First-principles data

| Crystal | Space group | Case | Method | Remark | Isotropic ²⁹Si hyperfine coupling a [MHz] | Axial ²⁹Si hyperfine coupling b (A∥ = a + 2b) [MHz] |
|---|---|---|---|---|---|---|
| alpha-quartz silicon dioxide | #154 | complex of substitutional B on the Si site and substitutional Sn on the Si site, charge 0, spin 1/2, about C1 symmetry, nucleus: Si with 4 O at 1.60 to 1.65 Å, 3.11 Å from the atom with the most spin | PBEsol on HSE06 geometries | the isotropic part lacks core polarization | 13.4 | -0.66 |
| diamond cubic elemental silicon | - | complex of substitutional As and substitutional Zn, charge 0, spin 1/2, about Cs symmetry, nucleus: Si with 4 Si at 2.36 to 2.37 Å, 2.36 Å from the atom with the most spin, mean of 2 alike | PBEsol on HSE06 geometries | the isotropic part lacks core polarization | -7.22 | -4.10 |